In–Sb pair (neutral atoms, isolated), lowest state found, classical two-body scattering using the repulsive portion of V(R), COM collision energy | scalar-relativistic PBE0 (remark: not checked against measurements) | σ_m at 100 eV: 5.44 Å² | σ_m at 300 eV: 3.59 Å² | σ_m at 1000 eV: 2.05 Å² | σ_m at 3000 eV: 1.11 Å²
complexation of [MoCl₃(OH)(H₂O)₂] by Cl⁻ in water that consumes H⁺ and yields [MoCl₄(H₂O)₂] plus H₂O | ωB97M-V/SMD//B3LYP-D4 with 12 explicit outer waters (remark: not checked against measurements, and ωB97M-V/SMD's mean absolute error on binding constants is 1.8 log units) | decimal logarithm of the equilibrium constant K at 25 °C: -5.4 | standard reaction free energy ΔG° at 25 °C: 30.6 kJ/mol
3C-SiC, vacancy on Si's site, q = +2, without phonon-carrier scattering | HSE06 (partly with r2SCAN force constants) + T-matrix and Boltzmann transport (remark: the same calculation in r2SCAN missed its lab check on dopants that give free carriers; the defect's scattering is probably a little low; may not be converged in the phonon mesh; the change in the bonds probably reaches beyond the atoms calculated; rough, as its electronic state depends on the k-points; a lower structure may have been missed; this charge state may not be the stable one) | lattice heat conductivity for 1 × 10¹⁷ defects per cubic centimetre at 300 K: 539 W/m·K | lattice component of the thermal conductivity at 300 K with 1 × 10¹⁸ defects per cm³: 518 W/m·K | lattice thermal conductivity at 300 K for a defect concentration of 1 × 10¹⁹ cm⁻³: 396 W/m·K | lattice thermal conductivity at 300 K for a defect concentration of 1 × 10²⁰ cm⁻³: 181 W/m·K
gas-phase reaction Ta(OEt)5 + NH3 → Ta(NH2)(OEt)4 + EtOH | PBE0-D3(BJ) | size of the imaginary frequency along the reaction coordinate at the transition state: 832 cm^-1 | transition-state N-H bond length (bond being broken): 1.375 angstrom | transition-state Ta-O bond length (bond being broken): 2.248 angstrom | transition-state O-H bond length (bond being formed): 1.138 angstrom | transition-state Ta-N bond length (bond being formed): 2.194 angstrom
hydroxylated α-cristobalite SiO₂(101) (single silanols, 4.9 OH/nm²), band of the rock of CH3 bonded to Si (mixed with the antisymmetric Si-C stretch of CH3 bonded to Si; the 4th highest in wavenumber of 4 such; one mode per cell) at the reacting site after the step O-H* + SiMe3Cl → O-SiMe2Cl* + CH4, cell area 1.6 nm² | PBEsol (remark: not checked against measurements; the product may have lower forms; rough, from few k-points) | IR intensity per cell summed over both in-plane directions: 38 km/mol
planar-constrained hexagonal h-AlN with 33.3% of the cations replaced by Sc, epitaxially strained to the (0001) plane of the wurtzite phase at 0% biaxial strain, single Al₃₂Sc₁₆N₄₈ SQS | r2SCAN (remark: not checked against measurements) | a lattice parameter: 3.264 angstrom | c-axis lattice parameter: 4.500 angstrom
monoclinic HfO₂ [#14], defect pair of hydrogen in an interstitial position and magnesium at the hafnium position, lowest-energy configuration for each charge state | HSE06 (remark: not checked against measurements) | formation energy relative to the unstrained crystal at -1.5% hydrostatic volume strain, charge -1, Fermi energy at the valence band edge: 28 meV | formation energy relative to the unstrained crystal at +1.5% hydrostatic volume strain, charge -1, Fermi energy at the valence band edge: -19 meV | E_form(ε_biax = -2%) − E_form(ε_biax = 0), (001) plane, q = -1, E_F = E_V: 82 meV | E_form(ε_biax = +2%) − E_form(ε_biax = 0), (001) plane, q = -1, E_F = E_V: -84 meV | formation energy relative to the unstrained crystal at -1% strain under [100] uniaxial stress, charge -1, Fermi energy at the valence band edge: 63 meV | formation energy relative to the unstrained crystal at +1% strain under [100] uniaxial stress, charge -1, Fermi energy at the valence band edge: -64 meV
an isolated pair of neutral Ti and La atoms, lowest electronic state found, the interaction energy over the bare nuclei's repulsion | scalar-relativistic r2SCAN (remark: not checked against measurements) | screening function φ(0.3 Å): 0.130 | screening function φ(0.35 Å): 0.102 | screening function φ(0.4 Å): 0.0826 | screening function φ(0.45 Å): 0.0674 | screening function φ(0.5 Å): 0.0543 | screening function φ(0.6 Å): 0.0352
gaseous Ir(CNMe)⁺, triplet, cation of: (methyl isocyanide)iridium | ωB97X-D3(BJ) | center-to-ligand Ir-C separation: 1.897 angstrom
gaseous Cl2, name: chlorine | binary-encounter-Bethe (BEB) theory on Hartree-Fock orbitals with an ωB97M-V threshold (remark: not checked against measurements) | Maxwellian-averaged ionization rate coefficient at an electron temperature of 2 eV: 1.1e-16 m³/s | Maxwellian-averaged ionization rate coefficient at an electron temperature of 3 eV: 1.1e-15 m³/s | Maxwellian-averaged ionization rate coefficient at an electron temperature of 5 eV: 7.8e-15 m³/s | Maxwellian-averaged ionization rate coefficient at an electron temperature of 10 eV: 4.3e-14 m³/s
the gas-phase reaction BH2OCH(CH2N(CH3)2)(CH3) → CH3CHCHN(CH3)CH3 + BH2OH | CCSD(T)//PBE0-D3(BJ) (remark: not checked against measurements) | ΔH_298K of reaction: 90.3 kJ/mol
TiN(111), with a full layer of O in the places of the next N, and H on one O in three versus amorphous SiO2 with 4.1 OH per nm², initial uptake of bis(cyclopentadienyl)dimethylhafnium with no inhibitor, precursor at 10 Pa | transition-state theory on rev-vdW-DF2//r2SCAN+rVV10 (no better than guessing on published processes) (remark: this method missed its lab check on sticking probabilities; first steps on ideal surfaces, not a film's selectivity; one patch of a glass that a learned potential made; the slab has a lower form; this approach missed its lab check on selectivity; uptake on oxidised TiN may be too high) | log₁₀ of the uptake-rate ratio of oxidized TiN to SiO₂ at 150 °C: -3.9 | log₁₀ of the uptake-rate ratio of oxidized TiN to SiO₂ at 250 °C: -4.1 | log₁₀ of the uptake-rate ratio of oxidized TiN to SiO₂ at 350 °C: -3.9